Simulation summary

baddeleyite (zirconium(IV) oxide), (Mg(Zr)–N(O)) defect complex, charge 0, spin 1/2, on the O site with 3 Zr at a mean 2.09 Å, about C1 symmetry, nucleus: O with 1 N at 1.37 Å, 1 Mg at 2.16 Å and 1 Zr at 2.22 Å, 1.37 Å from the atom with the most spin
functional: HSE06
isotropic hyperfine interaction with the oxygen-17 nucleus: -18.8 MHz
electron–nuclear dipolar coupling constant T for ¹⁷O (A∥ = A_iso + 2T): -33.6 MHz
¹⁷O quadrupole coupling constant: -12.2 MHz
asymmetry parameter η: 0.80
∫(ρ↑ − ρ↓) dV over the atom's Voronoi cell: 0.184 electrons
spin-up minus spin-down s occupation in the atom's PAW sphere: 0.003 electrons

α-aluminum(III) oxide [R-3c], (C(O)–Cuᵢ) defect complex, charge 0, spin 1/2, about C1 symmetry, nucleus: O with 4 Al at 1.92 to 2.07 Å and 1 Cu at 2.05 Å, 2.05 Å from the atom with the most spin
functional: HSE06
isotropic hyperfine interaction with the oxygen-17 nucleus: -36.9 MHz
electron–nuclear dipolar coupling constant T for ¹⁷O (A∥ = A_iso + 2T): -7.49 MHz
¹⁷O quadrupole coupling constant: 1.80 MHz
asymmetry parameter η: 0.40
∫(ρ↑ − ρ↓) dV over the atom's Voronoi cell: 0.041 electrons
spin-up minus spin-down s occupation in the atom's PAW sphere: 0.004 electrons

rutile titanium(IV) oxide [P4₂/mnm], Os(Ti), charge -1, spin 1/2, about C2h symmetry, nucleus: O with 3 Ti at 1.92 to 2.03 Å, 4.09 Å from the atom with the most spin, mean of 4 alike
functional: r2SCAN on HSE06 geometries
remark: in a test radical the isotropic part was over 25% off the all-electron value
isotropic hyperfine interaction with the oxygen-17 nucleus: -0.42 MHz
electron–nuclear dipolar coupling constant T for ¹⁷O (A∥ = A_iso + 2T): -0.28 MHz

rutile GeO2 [P42/mnm], As on Ge's site next to a vacancy of Ge, charge -2, spin 1/2, about C1 symmetry, nucleus: O with 2 Ge at 1.91 to 1.92 Å, with the most spin
functional: DD-PBE0 on HSE06 geometries
isotropic hyperfine interaction with the oxygen-17 nucleus: -51.1 MHz
electron–nuclear dipolar coupling constant T for ¹⁷O (A∥ = A_iso + 2T): -134 MHz
¹⁷O quadrupole coupling constant: -13.6 MHz
∫(ρ↑ − ρ↓) dV over the atom's Voronoi cell: 0.896 electrons

monoclinic HfO2 [P21/c], Ti on Hf's site next to interstitial O, charge +1, spin 1/2, about C1 symmetry, nucleus: O with 1 O at 1.36 Å, 1 Ti at 2.10 Å and 2 Hf at 2.35 to 2.37 Å, 1.36 Å from the atom with the most spin
functional: r2SCAN on HSE06 geometries
remark: in a test radical the isotropic part was over 25% off the all-electron value
isotropic hyperfine interaction with the oxygen-17 nucleus: -30.4 MHz
electron–nuclear dipolar coupling constant T for ¹⁷O (A∥ = A_iso + 2T): -37.3 MHz

HfZrO₄ (hafnium zirconate) [Pc], (F(O)–W(Hf)) defect complex, polar orthorhombic phase, Hf and Zr in alternate (001) planes, charge 0, spin 3/2, on the O site with 2 Hf and 1 Zr at a mean 2.11 Å, about C1 symmetry, nucleus: O with 1 Hf at 2.04 Å and 2 Zr at 2.04 to 2.15 Å, 2.8 Å from the atom with the most spin
functional: DD-PBE0 on HSE06 geometries
isotropic hyperfine interaction with the oxygen-17 nucleus: -10.2 MHz
electron–nuclear dipolar coupling constant T for ¹⁷O (A∥ = A_iso + 2T): -1.07 MHz
¹⁷O quadrupole coupling constant: -0.93 MHz
∫(ρ↑ − ρ↓) dV over the atom's Voronoi cell: 0.041 electrons

wurtzite ZnO [P63mc], Ag on Zn's site next to In on Zn's site, charge +1, spin 1/2, about C1 symmetry, nucleus: O with 3 Zn at 1.94 to 1.99 Å and 1 Ag at 2.06 Å, 2.06 Å from the atom with the most spin
functional: HSE06
isotropic hyperfine interaction with the oxygen-17 nucleus: -21.9 MHz
electron–nuclear dipolar coupling constant T for ¹⁷O (A∥ = A_iso + 2T): -25.7 MHz
¹⁷O quadrupole coupling constant: -2.12 MHz
asymmetry parameter η: 0.36
∫(ρ↑ − ρ↓) dV over the atom's Voronoi cell: 0.152 electrons
spin-up minus spin-down s occupation in the atom's PAW sphere: 0.004 electrons

tetragonal rutile tin(IV) oxide, (Al(Sn)–N(O)) defect complex, charge -1, spin 1/2, about C2v symmetry, nucleus: O with 1 Al at 1.97 Å and 2 Sn at 2.04 to 2.05 Å, 2.79 Å from the atom with the most spin, mean of 4 alike
functional: r2SCAN on HSE06 geometries
remark: in a test radical the isotropic part was over 25% off the all-electron value
isotropic hyperfine interaction with the oxygen-17 nucleus: -3.29 MHz
electron–nuclear dipolar coupling constant T for ¹⁷O (A∥ = A_iso + 2T): -2.65 MHz

cubic yttrium sesquioxide [Ia-3], (N(O)–V(Y)) defect complex, charge 0, spin 1, on the Y site with 6 O at a mean 2.28 Å, about C1 symmetry, nucleus: O with 4 Y at 2.29 to 2.31 Å, 3.06 Å from the atom with the most spin
functional: PBEsol on HSE06 geometries
isotropic hyperfine interaction with the oxygen-17 nucleus: -1.81 MHz
electron–nuclear dipolar coupling constant T for ¹⁷O (A∥ = A_iso + 2T): -1.54 MHz
¹⁷O quadrupole coupling constant: 0.93 MHz
∫(ρ↑ − ρ↓) dV over the atom's Voronoi cell: 0.019 electrons

α-quartz silicon(IV) oxide, (Al(Si)–Hf(Si)) defect complex, charge 0, spin 1/2, about C1 symmetry, nucleus: O with 2 Si at 1.61 to 1.62 Å, 4.75 Å from the atom with the most spin
functional: PBEsol on HSE06 geometries
remark: HSE06, which gave the structure, may spread the hole too far
isotropic hyperfine interaction with the oxygen-17 nucleus: -0.17 MHz
electron–nuclear dipolar coupling constant T for ¹⁷O (A∥ = A_iso + 2T): -8.02 MHz
¹⁷O quadrupole coupling constant: -4.60 MHz
∫(ρ↑ − ρ↓) dV over the atom's Voronoi cell: 0.048 electrons

MgO (magnesium monoxide) [Fm-3m], (B(Mg)–F(O)) defect complex, charge +1, spin 1/2, about Cs symmetry, nucleus: O with 6 Mg at 2.04 to 2.13 Å, 4.19 Å from the atom with the most spin, mean of 2 alike
functional: HSE06
isotropic hyperfine interaction with the oxygen-17 nucleus: -4.90 MHz
electron–nuclear dipolar coupling constant T for ¹⁷O (A∥ = A_iso + 2T): -0.37 MHz
¹⁷O quadrupole coupling constant: -0.22 MHz
asymmetry parameter η: 0.34
∫(ρ↑ − ρ↓) dV over the atom's Voronoi cell: 0.003 electrons
spin-up minus spin-down s occupation in the atom's PAW sphere: 0.001 electrons

hafnon (hafnium(IV) silicate), Mn(Hf), charge +2, spin 5/2, about Cs symmetry, nucleus: O with 1 Si at 1.72 Å and 1 Mn at 2.07 Å, 2.07 Å from the atom with the most spin
functional: DD-PBE0 on HSE06 geometries
isotropic hyperfine interaction with the oxygen-17 nucleus: -29.2 MHz
electron–nuclear dipolar coupling constant T for ¹⁷O (A∥ = A_iso + 2T): 9.94 MHz
∫(ρ↑ − ρ↓) dV over the atom's Voronoi cell: 0.603 electrons